With DFT (r2SCAN), we obtain for SrMgZn2F8 (Cmmm) a NN Mg–F separation of 1.97 angstrom, a NN Zn–F separation of 1.97 angstrom and a NN Sr–F separation of 2.33 angstrom.

Calculations on CaAu9Bi2 (R-3m) with DFT (r2SCAN) yield an average Bader volume per Ca atom of 14.9 Å^3, an average Bader volume per Au atom of 21.0 Å^3 and an average Bader volume per Bi atom of 25.1 Å^3.

Calculations on Ag7Ga5 (C2/m) with DFT (r2SCAN) yield an optical absorption per unit volume of a small spherical particle in water between 400 and 700 nm of 11 μm²/μm³ and an optical absorption per unit volume of a small spherical particle in water between 700 and 1350 nm of 2.3 μm²/μm³.

With DFT (r2SCAN), we obtain for La3Pt2Sn4 (C2/m) an enthalpy of formation of -1.0 eV per atom.